We ran r2SCAN+rVV10 on Br2I2Nb (Immm, #71) and found that its average Bader charge of Nb is 1.69 e, its average Bader charge of I is -0.36 e and its average Bader charge of Br is -0.49 e. We ran DFT-r2SCAN on the 193Ir Mössbauer spectrum of Hf6IrSe2 (P-62m, #189) and found that its chemical isomer shift of Ir relative to iridium metal is 2.63 mm/s. When NiPu2ZrS5 (Cmc21) is calculated with DFT-r2SCAN, the average Bader volume of Ni is 12.0 Å3, the average Bader volume of Pu is 19.5 Å3, the average Bader volume of Zr is 12.8 Å3 and the average Bader volume of S is 22.5 Å3. We ran r2SCAN+U+rVV10 on Al2FeI8 (C2/m, #12) and found that its Neel temperature is 2.5 K, its mean-field critical temperature is 3.6 K, its Weiss temperature θW is -3.9 K, its spin-wave bandwidth is 0.48 meV, its maximum magnon velocity v_max is 0.43 km s⁻¹ and its smallest spin wave velocity is 0.22 km s⁻¹.